Calculated properties

Li₃HfZr₂Se₆ (space group P3̄1m, no. 162) was studied in AM05+SOC (remark: doubtful: it includes the strain energy of another functional's geometry), where its energy of mixing from LiZrSe2 and LiHfSe2 in the P-3m1 structure equals -1.300 meV/atom.